compound	space group	theory	result
BeGeAsP	Cc, monoclinic	hybrid DFT (HSE06)	computed smallest direct band-gap energy Eg,dir 1.73 eV; computed band gap with SOC 1.33 eV
Zn3Zr2TiN6	P31m, trigonal	hybrid DFT (HSE06)	computed smallest direct band-gap energy Eg,dir 3.34 eV; crystallographic density Dx 6.02 g cm⁻³
ThH2S	Pmmn, orthorhombic	hybrid DFT (HSE06)	computed smallest direct band-gap energy Eg,dir 2.64 eV; computed band gap with SOC 2.58 eV
HfSn3O8	Pmn21, orthorhombic	hybrid DFT (HSE06)	computed smallest direct band-gap energy Eg,dir 3.18 eV; computed band gap with SOC 3.19 eV
matlockite-type PbBrF	-	r²SCAN+rVV10	computed smallest direct band-gap energy Eg,dir 2.92 eV
Li2BiSbO6	P2221	hybrid DFT (HSE06)	computed smallest direct band-gap energy Eg,dir 2.73 eV
Pb4SF6	R-3m, rhombohedral	hybrid DFT (HSE06)	computed smallest direct band-gap energy Eg,dir 2.98 eV
CdSnBr4	C2/m, monoclinic	hybrid DFT (HSE06)	computed smallest direct band-gap energy Eg,dir 3.42 eV
Mg2HgSe2	P3c1, trigonal	hybrid DFT (HSE06)	computed smallest direct band-gap energy Eg,dir 1.13 eV; computed band gap with SOC 1.05 eV
Ge2SiO6	P42/mnm, tetragonal	DFT (r2SCAN)	computed smallest direct band-gap energy Eg,dir 3.50 eV
CaYScO4	Pnma	hybrid DFT (HSE06)	computed smallest direct band-gap energy Eg,dir 5.05 eV; computed band gap with SOC 5.05 eV
LiSiSe2	P-1, triclinic	r²SCANh	computed smallest direct band-gap energy Eg,dir 2.69 eV; computed band gap with SOC 2.63 eV; crystallographic density Dx 3.53 g cm⁻³; signed distance to the hull of all other phases (positive above) -3 meV/atom
ordered Na0.75Li0.25F	Pm-3m, cubic	hybrid DFT (HSE06)	computed smallest direct band-gap energy Eg,dir 8.99 eV
TiSnO4	Cmmm, orthorhombic	hybrid DFT (HSE06)	computed smallest direct band-gap energy Eg,dir 3.40 eV
Hf2SnO6	Pbcn, orthorhombic	hybrid DFT (HSE06)	computed smallest direct band-gap energy Eg,dir 5.47 eV; computed band gap with SOC 5.45 eV
OsSiS	Pmn21, orthorhombic	hybrid DFT (HSE06)	computed smallest direct band-gap energy Eg,dir 1.76 eV; computed band gap with SOC 1.19 eV